DFT results

We ran PBEsol on LiRh₂Mg [Fm3̄m, No. 225] and found that its density of electronic states g(E) within roughly 0.2 eV on either side of the Fermi level is 1.090 states/eV per atom, its average electron speed at the Fermi level is 3.693 10⁵ m/s, its Voigt–Reuss–Hill shear modulus is 29.92 GPa, its E_VRH is 82.68 GPa, its stiffness matrix element C11 is 128.4 GPa and its stiffness matrix element C12 is 110.3 GPa.
We ran PET-OMAD-S (machine-learned potential) on Ti₂BP [P6₃/mmc, No. 194] and found that its lowest q = 0 optical phonon frequency ν_opt (minus sign if imaginary) is 157.2 cm-1.
When CoB [Pnma, No. 62] ((001) biaxial strain, ε = +1.6%) is calculated with PBEsol, the density of electronic states g(E) within roughly 0.2 eV on either side of the Fermi level is 0.223 states/eV per atom, the strain energy E_s is 6.291 meV/atom and the avg. in-plane stress (+ = tension) is 8.032 GPa.
When ordered W₀.₅Mo₀.₅PtAl₂ [Pmmm, No. 47] is calculated with HSE06, the density of electronic states g(E) within roughly 0.2 eV on either side of the Fermi level is 0.391 states/eV per atom.